Calculated properties

Nb2Ru5Ti3 (#10)
functional: MACE-MPA-0 (machine-learned potential)
ΔEf: -0.54 eV atom⁻¹

3C-CSi (#216), Ga substituting for Si, site fraction 1/27
functional: DFT (PBEsol)
lattice constant a: 4.379 Å
average distance from the impurity site to the 4 nearest atoms: 2.015 Å
volume change per atom: 0.825 %

Ta2AsP (Imm2)
functional: DFT (PBE)
remark: without LO-TO splitting
highest optical phonon frequency at Γ: 376 cm⁻¹

NbSiC2 (P63mc)
functional: DFT (PBEsol)
remark: without LO-TO splitting
highest optical phonon frequency at Γ: 708 cm⁻¹

CGe2Si (#31), neutral interstitial H atom, 32-atom supercell, elemental reference states
functional: DFT (PBEsol)
E_f: 0.28 eV

Cd4Hg3Te8Zn (#5)
functional: DFT (PBEsol)
enthalpy of mixing ΔH_mix from the I-42d end members ZnCdTe2 and HgCdTe2: 3.657 meV per atom

AsGa2N (#115), neutral vacancy on the As sublattice, 32-atom supercell, elemental reference states
functional: PET-MAD-S 1.6 (machine-learned potential)
E_f: -0.11 eV

MgZnO2 (P3m1), Ni substituting for Zn, 1 in 9
functional: BLYP
remark: doubtful: it includes the strain energy of another functional's geometry
ΔE_sub: 2.43 eV

CoCuAl2 (Pmn21), (100) surface, 8.3 Å film
functional: DFT (PBEsol)
surface energy: 1.57 J/m^2

Cu4Pt (#166), (10-11) surface, t_film = 4.5 Å
functional: revPBE
work function: 4.52 eV

CuNi3 (#12)
functional: DFT-LDA
N(E) within ~0.4 eV of EF: 1.333 states/eV per atom
DOS spin polarization near EF: -47.51 %
maximum local spin moment: 0.590 μ_B

AsLiSe2 (#12), (110) surface, t_film = 10.8 Å
functional: PBE+D4
remark: doubtful: it includes the strain energy of another functional's geometry
surface energy: 0.28 J/m^2